| Crystal | System | Theory | Remark | Mean nearest-neighbour distance of germanium [Å] | Smallest first-neighbour distance around germanium [Å] | Maximum nearest-neighbour distance of Ge [Å] | Magnitude of the Ge off-centring from the lattice site [Å] | Total magnetic moment per dopant [Bohr magnetons] | Average first-nearest-neighbor (1NN) distance at the host site prior to substitution [Å] |
|---|---|---|---|---|---|---|---|---|---|
| Ge-substituted γ-InSe (R3m, 3.12% Ge on the In site, 5.3×10²⁰ cm⁻³) | bulk layered crystal, periodic array of neutral dopants, site beside 3 Se and 1 In (in its layer's upper half, along z), at the undoped r2SCAN+rVV10 lattice, site symmetry 3m | r2SCAN+rVV10 | not checked against measurements; another form is close in energy, and other methods may prefer it | 2.617 | 2.542 | 2.842 | 0.11 | 0.93 | 2.680 |